First-principles data

compound & space group & case & method & remark & result \\
\hline
Si$_{2}$AsN$_{3}$ & P2$_{1}$, #4 & - & rev-vdW-DF2 & doubtful: it includes the strain energy of another functional's geometry & E$_{f}$ -0.18 eV atom⁻¹ \\
ordered Ba$_{0.8}$Ca$_{0.2}$Te & R$\bar{3}$m, #166 & - & DFT (PBEsol) & without LO-TO splitting & highest phonon wavenumber at q = 0 (without LO–TO splitting) 185 cm-1 \\
MgZn4S4Se & Imm2 & - & DFT (PBEsol) & - & shear sound speed (polycrystalline) 2.682 km s⁻¹; Debye characteristic temperature from elastic data 327.0 K \\
TaVSi$_{2}$P$_{2}$ & P4mm, #99 & - & r2SCAN meta-GGA & - & DOS within ~0.2 eV of E$_{F}$ 0.238 states/eV per atom \\
NaCdBi & F-43m & - & DFT-LDA & - & volume per atom 27.9 Å3/atom \\
Cu$_{2}$CdCl$_{4}$ & P$\bar{4}$2m, #111 & - & r2SCAN meta-GGA & - & m$_{h}$* (harmonic average over directions) 1.866 m_e \\
NiGaAl & F$\bar{4}$3m, #216 & - & HISS & - & calculated electronic band gap 0.00 eV \\
Ba2LaBiO6 & R-3 & - & WC & - & volume per atom 17.1 Å3/atom \\
ZrHfMo & I4mm, #107 & lattice fixed to that of ZrNbMo & r2SCAN+rVV10 & - & DOS within ~0.2 eV of E$_{F}$ 1.363 states/eV per atom; mean Fermi velocity ⟨v$_{F}$⟩ 3.351 10⁵ m/s \\
Ga4PAs2Sb & P-4m2 & - & PET-OMat-S (machine-learned potential) & - & volume per atom 24.5 Å3/atom \\
NiRh2Ga3 & P4/mmm & - & DFT-LDA & - & volume per atom 12.7 Å3/atom \\
Ba$_{2}$GaNbO$_{6}$ & Fm$\bar{3}$m, #225 & under biaxial strain of +3% in the (111) plane, other dimensions fixed & r2SCAN meta-GGA & - & lowest optical phonon frequency at Γ (imaginary shown as negative) 100.5 cm-1; mean clamped-ion dielectric constant 4.765; orientationally averaged refractive index in the long-wavelength limit 2.183; refractive index difference n$_{e}$ − n$_{o}$ -0.017 \\